{"compound": "reaction MoHCp(CO)2* → MoHCp(CO)* + CO* on Mo(110)", "method": "harmonic transition-state theory on optB88-vdW//rev-vdW-DF2", "remark": "the same calculation in rev-vdW-DF2 missed its lab check on barriers", "200 °C forward rate constant, log10(k/s⁻¹)": 8.7, "300 °C forward rate constant, log10(k/s⁻¹)": 9.5, "400 °C forward rate constant, log10(k/s⁻¹)": 10.0, "log10 of the reverse rate constant in s⁻¹ at 300 °C, per site at unit coverages": 10.2}
{"compound": "cyclo[C(C(CH2)(CH3))CHCHC(CH3)(O)CHCH](ads) → cyclo[C(C(CH)(CH3))CHCHC(CH3)(O)CHCH](ads) + H(ads) on Ru(10-11)", "method": "harmonic transition-state theory on optB88-vdW//rev-vdW-DF2", "remark": "the same calculation in rev-vdW-DF2 missed its lab check on barriers", "200 °C forward rate constant, log10(k/s⁻¹)": 6.3, "300 °C forward rate constant, log10(k/s⁻¹)": 7.5, "400 °C forward rate constant, log10(k/s⁻¹)": 8.3, "log10 of the reverse rate constant in s⁻¹ at 300 °C, per site at unit coverages": 6.6}